Computed values

Within scalar-relativistic r2SCAN, the isolated neutral Se–Rh diatomic system (energetically most favorable electronic state identified) is found to have a highest occupied molecular orbital energy at a separation of 0.3 Å of -4.47 eV, a highest occupied molecular orbital energy at a separation of 0.35 Å of -1.22 eV, a highest occupied molecular orbital energy at a separation of 0.4 Å of -2.56 eV, a highest occupied molecular orbital energy at a separation of 0.45 Å of -5.61 eV, a highest occupied molecular orbital energy at a separation of 0.5 Å of -5.67 eV and a highest occupied molecular orbital energy at a separation of 0.6 Å of -4.81 eV.
Within scalar-relativistic r2SCAN, an isolated pair of neutral Ar and Te atoms (lowest electronic state found) is found to have a highest occupied molecular orbital energy at a separation of 1.2 Å of -4.36 eV, a highest occupied molecular orbital energy at a separation of 1.3 Å of -4.39 eV, a highest occupied molecular orbital energy at a separation of 1.4 Å of -4.47 eV, a highest occupied molecular orbital energy at a separation of 1.5 Å of -4.56 eV, a highest occupied molecular orbital energy at a separation of 1.6 Å of -4.67 eV and a highest occupied molecular orbital energy at a separation of 1.8 Å of -4.87 eV.
Within scalar-relativistic r2SCAN, the isolated neutral Tc–Ru diatomic system (energetically most favorable electronic state identified) is found to have a highest occupied molecular orbital energy at a separation of 0.7 Å of -4.15 eV, a highest occupied molecular orbital energy at a separation of 0.8 Å of -3.72 eV, a highest occupied molecular orbital energy at a separation of 0.9 Å of -4.20 eV, a highest occupied molecular orbital energy at a separation of 1 Å of -3.80 eV, a highest occupied molecular orbital energy at a separation of 1.1 Å of -3.64 eV and a highest occupied molecular orbital energy at a separation of 1.2 Å of -3.69 eV.
the isolated neutral Na–Ga diatomic system (energetically most favorable electronic state identified) was studied in scalar-relativistic r2SCAN, where its highest occupied molecular orbital energy at a separation of 1 Å equals -4.16 eV, its highest occupied molecular orbital energy at a separation of 1.1 Å equals -3.99 eV, its highest occupied molecular orbital energy at a separation of 1.2 Å equals -3.86 eV, its highest occupied molecular orbital energy at a separation of 1.3 Å equals -3.74 eV, its highest occupied molecular orbital energy at a separation of 1.4 Å equals -3.63 eV and its highest occupied molecular orbital energy at a separation of 1.5 Å equals -3.53 eV.
Within scalar-relativistic r2SCAN, the isolated neutral F–Ga diatomic system (energetically most favorable electronic state identified) is found to have a highest occupied molecular orbital energy at a separation of 1 Å of -4.35 eV, a highest occupied molecular orbital energy at a separation of 1.1 Å of -5.03 eV, a highest occupied molecular orbital energy at a separation of 1.2 Å of -5.51 eV, a highest occupied molecular orbital energy at a separation of 1.3 Å of -5.89 eV, a highest occupied molecular orbital energy at a separation of 1.4 Å of -6.21 eV and a highest occupied molecular orbital energy at a separation of 1.5 Å of -6.50 eV.
the isolated neutral Ba–Au diatomic system (energetically most favorable electronic state identified) was studied in scalar-relativistic r2SCAN, where its highest occupied molecular orbital energy at a separation of 0.9 Å equals -2.27 eV, its highest occupied molecular orbital energy at a separation of 1 Å equals -2.00 eV, its highest occupied molecular orbital energy at a separation of 1.1 Å equals -2.23 eV, its highest occupied molecular orbital energy at a separation of 1.2 Å equals -2.37 eV, its highest occupied molecular orbital energy at a separation of 1.3 Å equals -2.42 eV and its highest occupied molecular orbital energy at a separation of 1.4 Å equals -2.41 eV.
Within scalar-relativistic r2SCAN, the isolated neutral Pd–Cs diatomic system (energetically most favorable electronic state identified) is found to have a highest occupied molecular orbital energy at a separation of 0.35 Å of -5.41 eV, a highest occupied molecular orbital energy at a separation of 0.4 Å of -5.30 eV, a highest occupied molecular orbital energy at a separation of 0.45 Å of -4.63 eV, a highest occupied molecular orbital energy at a separation of 0.5 Å of -4.27 eV, a highest occupied molecular orbital energy at a separation of 0.6 Å of -5.21 eV and a highest occupied molecular orbital energy at a separation of 0.7 Å of -3.26 eV.
Within scalar-relativistic r2SCAN, the isolated neutral Te–Pb diatomic system (energetically most favorable electronic state identified) is found to have a highest occupied molecular orbital energy at a separation of 0.4 Å of -4.94 eV, a highest occupied molecular orbital energy at a separation of 0.45 Å of -4.18 eV, a highest occupied molecular orbital energy at a separation of 0.5 Å of -3.86 eV, a highest occupied molecular orbital energy at a separation of 0.6 Å of -3.84 eV, a highest occupied molecular orbital energy at a separation of 0.7 Å of -1.79 eV and a highest occupied molecular orbital energy at a separation of 0.8 Å of -2.48 eV.
the isolated neutral Fe–I diatomic system (energetically most favorable electronic state identified) was studied in scalar-relativistic r2SCAN, where its highest occupied molecular orbital energy at a separation of 0.7 Å equals -5.93 eV, its highest occupied molecular orbital energy at a separation of 0.8 Å equals -5.22 eV, its highest occupied molecular orbital energy at a separation of 0.9 Å equals -5.34 eV, its highest occupied molecular orbital energy at a separation of 1 Å equals -5.89 eV, its highest occupied molecular orbital energy at a separation of 1.1 Å equals -4.83 eV and its highest occupied molecular orbital energy at a separation of 1.2 Å equals -4.90 eV.
an isolated pair of neutral Li and Cu atoms (lowest electronic state found) was studied in scalar-relativistic r2SCAN, where its highest occupied molecular orbital energy at a separation of 0.3 Å equals -3.94 eV, its highest occupied molecular orbital energy at a separation of 0.35 Å equals -3.89 eV, its highest occupied molecular orbital energy at a separation of 0.4 Å equals -3.83 eV, its highest occupied molecular orbital energy at a separation of 0.45 Å equals -3.77 eV, its highest occupied molecular orbital energy at a separation of 0.5 Å equals -3.68 eV and its highest occupied molecular orbital energy at a separation of 0.6 Å equals -3.65 eV.
an isolated pair of neutral Cd and W atoms (lowest electronic state found) was studied in scalar-relativistic r2SCAN, where its highest occupied molecular orbital energy at a separation of 0.4 Å equals -4.92 eV, its highest occupied molecular orbital energy at a separation of 0.45 Å equals -4.27 eV, its highest occupied molecular orbital energy at a separation of 0.5 Å equals -3.97 eV, its highest occupied molecular orbital energy at a separation of 0.6 Å equals -4.17 eV, its highest occupied molecular orbital energy at a separation of 0.7 Å equals -4.59 eV and its highest occupied molecular orbital energy at a separation of 0.8 Å equals -4.12 eV.
the isolated neutral Ti–Zn diatomic system (energetically most favorable electronic state identified) was studied in scalar-relativistic r2SCAN, where its highest occupied molecular orbital energy at a separation of 1.8 Å equals -3.73 eV, its highest occupied molecular orbital energy at a separation of 2 Å equals -3.78 eV, its highest occupied molecular orbital energy at a separation of 2.2 Å equals -3.71 eV and its highest occupied molecular orbital energy at a separation of 2.4 Å equals -3.55 eV.
Within scalar-relativistic r2SCAN, the isolated neutral Zn–Ba diatomic system (energetically most favorable electronic state identified) is found to have a highest occupied molecular orbital energy at a separation of 2.2 Å of -2.52 eV, a highest occupied molecular orbital energy at a separation of 2.4 Å of -2.34 eV, a highest occupied molecular orbital energy at a separation of 2.6 Å of -2.91 eV, a highest occupied molecular orbital energy at a separation of 2.8 Å of -2.90 eV, a highest occupied molecular orbital energy at a separation of 3 Å of -2.75 eV and a highest occupied molecular orbital energy at a separation of 3.25 Å of -2.59 eV.
the isolated neutral C–Sn diatomic system (energetically most favorable electronic state identified) was studied in scalar-relativistic r2SCAN, where its highest occupied molecular orbital energy at a separation of 0.45 Å equals -7.27 eV, its highest occupied molecular orbital energy at a separation of 0.5 Å equals -7.02 eV, its highest occupied molecular orbital energy at a separation of 0.6 Å equals -6.99 eV, its highest occupied molecular orbital energy at a separation of 0.7 Å equals -7.13 eV, its highest occupied molecular orbital energy at a separation of 0.8 Å equals -7.31 eV and its highest occupied molecular orbital energy at a separation of 0.9 Å equals -7.45 eV.
the isolated neutral Si–Mo diatomic system (energetically most favorable electronic state identified) was studied in scalar-relativistic r2SCAN, where its highest occupied molecular orbital energy at a separation of 1.8 Å equals -4.62 eV, its highest occupied molecular orbital energy at a separation of 2 Å equals -4.85 eV and its highest occupied molecular orbital energy at a separation of 2.2 Å equals -4.80 eV.
Within scalar-relativistic r2SCAN, an isolated system of two neutral magnesium atoms (energetically most favorable electronic state identified) is found to have a highest occupied molecular orbital energy at a separation of 0.35 Å of -8.25 eV, a highest occupied molecular orbital energy at a separation of 0.4 Å of -7.54 eV, a highest occupied molecular orbital energy at a separation of 0.45 Å of -6.96 eV, a highest occupied molecular orbital energy at a separation of 0.5 Å of -6.50 eV, a highest occupied molecular orbital energy at a separation of 0.6 Å of -5.49 eV and a highest occupied molecular orbital energy at a separation of 0.7 Å of -4.45 eV.